## one Cd atom on free-standing pristine monolayer InSe, at the transition state for passing through
r2SCAN+rVV10 results
atom-to-midplane distance of the sheet: 4.03 angstrom
Bader effective charge of Cd, positive for electron loss: 0.64 e
Cd magnetic moment (Hirshfeld): 0.00 μB
total spin magnetic moment: 0 μB
shortest Cd–Se distance d_min: 2.54 angstrom
structural deformation energy of the sheet: 2.81 eV

## single Cu atom on freestanding pristine monolayer GaSe, at the site where it adsorbs
r2SCAN+rVV10 results
remark: this method missed its lab check
atom-to-midplane distance of the sheet: 3.64 angstrom

## one K atom on free-standing monolayer h-BN with a four-atom hole (one N and its three neighbours) whose 6 rim atoms are replaced by O, at the transition state for passing through
r2SCAN+rVV10 results
atom-to-midplane distance of the sheet: 0.00 angstrom
Bader effective charge of K, positive for electron loss: 0.76 e
K magnetic moment (Hirshfeld): 0.28 μB
total spin magnetic moment: 1 μB
shortest K–O distance d_min: 2.57 angstrom
shortest K–B distance d_min: 2.97 angstrom

## Fe adatom on freestanding h-BN (monolayer) with a four-atom pore, made by removing one N and its three neighbours, with each of the 6 rim atoms capped by a single H, at the transition state for crossing the sheet
r2SCAN+rVV10 results
atom-to-midplane distance of the sheet: 0.00 angstrom
Bader effective charge of Fe, positive for electron loss: 0.21 e
Fe magnetic moment (Hirshfeld): 3.45 μB
total spin magnetic moment: 4 μB
shortest Fe–N distance d_min: 2.11 angstrom
structural deformation energy of the sheet: 0.79 eV

## one Ni atom on free-standing monolayer 1H-MoSe2 with two neighbouring empty Se columns, at the transition state for passing through
r2SCAN+rVV10 results
atom-to-midplane distance of the sheet: 0.62 angstrom
Bader effective charge of Ni, positive for electron loss: -0.07 e
Ni magnetic moment (Hirshfeld): 0.00 μB
total spin magnetic moment: 0 μB
shortest Ni–Mo distance d_min: 2.23 angstrom
shortest Ni–Se distance d_min: 2.41 angstrom

## one Sn atom on free-standing monolayer 1H-TaS2 with one Ta vacancy, at its deepest site
rev-vdW-DF2 results
atom-to-midplane distance of the sheet: 0.01 angstrom
Bader effective charge of Sn, positive for electron loss: 1.32 e
Sn magnetic moment (Hirshfeld): 0.00 μB
total spin magnetic moment: 0 μB
shortest Sn–S distance d_min: 2.60 angstrom
shortest Sn–Ta distance d_min: 3.43 angstrom

## Pd (single atom) / free-standing pristine 1L 1H-MoSe2, at the transition state for crossing the sheet
r2SCAN+rVV10 results
atom-to-midplane distance of the sheet: 0.29 angstrom
Bader effective charge of Pd, positive for electron loss: -0.07 e
Pd magnetic moment (Hirshfeld): 0.14 μB
total spin magnetic moment: 0 μB
shortest Pd–Se distance d_min: 2.41 angstrom
shortest Pd–Mo distance d_min: 2.50 angstrom

## single Ru atom on freestanding pristine monolayer PtS2 in the 1T phase, at the transition state for crossing the sheet
r2SCAN+rVV10 results
atom-to-midplane distance of the sheet: 0.49 angstrom
Bader effective charge of Ru, positive for electron loss: 0.73 e
Ru magnetic moment (Hirshfeld): 0.00 μB
total spin magnetic moment: 0 μB
shortest Ru–S distance d_min: 2.16 angstrom
shortest Ru–Pt distance d_min: 2.55 angstrom

## single Al atom on freestanding pristine monolayer ZrS2 in the 1T phase, at the transition state for crossing the sheet
r2SCAN+rVV10 results
atom-to-midplane distance of the sheet: 0.09 angstrom
Bader effective charge of Al, positive for electron loss: 2.21 e
shortest Al–S distance d_min: 2.14 angstrom
shortest Al–Zr distance d_min: 2.56 angstrom
structural deformation energy of the sheet: 4.97 eV

## one Re atom on free-standing graphene with a six-atom hole (one ring) whose 6 rim atoms are replaced by O, at its deepest site
r2SCAN+rVV10 results
remark: a lower state that displaces an atom of the sheet isn't counted
atom-to-midplane distance of the sheet: 0.06 angstrom
Bader effective charge of Re, positive for electron loss: 1.57 e
Re magnetic moment (Hirshfeld): 2.31 μB
total spin magnetic moment: 3 μB
shortest Re–O distance d_min: 1.92 angstrom
shortest Re–C distance d_min: 1.96 angstrom

## single Au atom on free-standing ML 1T-TiS2 with a top-bottom S vacancy pair at the shortest possible separation, at the transition state for crossing the sheet
r2SCAN+rVV10 results
atom-to-midplane distance of the sheet: 0.14 angstrom
Bader effective charge of Au, positive for electron loss: -0.51 e
shortest Au–Ti distance d_min: 2.46 angstrom
shortest Au–S distance d_min: 2.59 angstrom
structural deformation energy of the sheet: 0.69 eV

## one Hf atom on free-standing monolayer h-BN with a four-atom hole (one N and its three neighbours), where it lands
r2SCAN+rVV10 results
remark: this method missed its lab check
atom-to-midplane distance of the sheet: 0.01 angstrom

## single Zr atom on freestanding pristine monolayer PtS2 in the 1T phase, at the lowest-energy site
r2SCAN+rVV10 results
atom-to-midplane distance of the sheet: 0.34 angstrom
Bader effective charge of Zr, positive for electron loss: 2.10 e
Zr magnetic moment (Hirshfeld): 0.00 μB
total spin magnetic moment: 0 μB
shortest Zr–S distance d_min: 2.45 angstrom
shortest Zr–Pt distance d_min: 2.53 angstrom

## one hafnium atom on an unsupported 1H-WS2 monolayer with two neighbouring columns of sulfur removed, at the transition state for crossing the sheet
r2SCAN+rVV10 results
atom-to-midplane distance of the sheet: 0.78 angstrom
Bader effective charge of Hf, positive for electron loss: 1.61 e
Hf magnetic moment (Hirshfeld): 0.05 μB
total spin magnetic moment: 0 μB
shortest Hf–S distance d_min: 2.50 angstrom
shortest Hf–W distance d_min: 2.63 angstrom

## one tungsten atom on an unsupported 1H-WSe2 monolayer with two neighbouring columns of selenium removed, at the site where it adsorbs
r2SCAN+rVV10 results
remark: this method missed its lab check
atom-to-midplane distance of the sheet: 1.47 angstrom

## single K atom on freestanding pristine monolayer PtS2 in the 1T phase, at the transition state for crossing the sheet
r2SCAN+rVV10 results
atom-to-midplane distance of the sheet: 0.32 angstrom
Bader effective charge of K, positive for electron loss: 0.75 e
shortest K–S distance d_min: 2.77 angstrom
shortest K–Pt distance d_min: 2.82 angstrom
structural deformation energy of the sheet: 6.79 eV

## single Sb atom on freestanding pristine monolayer PtSe2 in the 1T phase, adsorption minimum, atom coming from beneath the sheet
r2SCAN+rVV10 results
remark: this method missed its lab check
atom-to-midplane distance of the sheet: 2.44 angstrom

## single K atom on freestanding pristine monolayer PtSe2 in the 1T phase, at the site where it adsorbs
r2SCAN+rVV10 results
remark: this method missed its lab check
atom-to-midplane distance of the sheet: 3.81 angstrom

## single Ag atom on freestanding pristine monolayer GaSe, at the site where it adsorbs
r2SCAN+rVV10 results
remark: this method missed its lab check
atom-to-midplane distance of the sheet: 4.27 angstrom

## single Sr atom on free-standing ML 1T-SnS2 with a top-bottom S vacancy pair at the shortest possible separation, at the transition state for crossing the sheet
r2SCAN+rVV10 results
atom-to-midplane distance of the sheet: 2.79 angstrom
Bader effective charge of Sr, positive for electron loss: 1.56 e
Sr magnetic moment (Hirshfeld): 0.00 μB
total spin magnetic moment: 0 μB
shortest Sr–S distance d_min: 2.74 angstrom
shortest Sr–Sn distance d_min: 3.27 angstrom

## single Sr atom on free-standing graphene with a C monovacancy whose 3 edge atoms are substituted by N, at the transition state for crossing the sheet
r2SCAN+rVV10 results
atom-to-midplane distance of the sheet: 0.22 angstrom
Bader effective charge of Sr, positive for electron loss: 1.53 e
Sr magnetic moment (Hirshfeld): 0.01 μB
total spin magnetic moment: 1 μB
shortest Sr–C distance d_min: 2.26 angstrom
shortest Sr–N distance d_min: 2.28 angstrom

## single Hf atom on free-standing graphene with a C monovacancy whose 3 edge atoms are substituted by N, at the transition state for crossing the sheet
r2SCAN+rVV10 results
atom-to-midplane distance of the sheet: 1.32 angstrom
Bader effective charge of Hf, positive for electron loss: 1.77 e
shortest Hf–N distance d_min: 1.89 angstrom
shortest Hf–C distance d_min: 2.57 angstrom
structural deformation energy of the sheet: 4.55 eV

## one W atom on suspended single-layer 1H-MoS2 with two vertically aligned S vacancies, one per face, at the site where it adsorbs
r2SCAN+rVV10 results
remark: this method missed its lab check
atom-to-midplane distance of the sheet: 1.51 angstrom

## one Sn atom on free-standing monolayer 1H-MoS2 with a 21.8° tilt boundary of pentagons and heptagons, with Mo-Mo bonds, where it lands
r2SCAN+rVV10 results
remark: this method missed its lab check
atom-to-midplane distance of the sheet: 2.69 angstrom